First-principles data

Calculations on CdMg$_{3}$S$_{3}$Te [No. 156] (+2% (0001) biaxial strain) with WC yield a calculated VBM–CBM gap of 1.02 eV.

With SevenNet-0 (machine-learned potential), we obtain for Sr$_{2}$ZrNbO$_{6}$ [No. 123] a G$_{Hill}$ of 69.04 GPa, a VRH-averaged elastic modulus E of 180.7 GPa, a C$_{11}$ of 245.1 GPa, a C$_{12}$ of 142.7 GPa, a C$_{13}$ of 83.62 GPa and a C$_{33}$ of 303.8 GPa.

With r2SCAN meta-GGA, we obtain for Hf2TiGeO8 [P2] (+1.5% uniaxial strain along [001]) a unit cell dimension a of 5.425 Å, a unit-cell parameter b of 5.421 Å, a cell parameter along the c axis of 5.776 Å, a density of 6.744 g/cm³, a mean NN distance of 1.926 Å and a shortest bond length from Hf to its first coordination sphere of 2.031 Å.

With PET-OMat-S (machine-learned potential), we obtain for La$_{2}$ScAlO$_{6}$ [No. 148] (-1% (0001) biaxial strain) a strain energy of 2.721 meV atom⁻¹ and an average in-plane stress (tensile positive) of -3.566 GPa.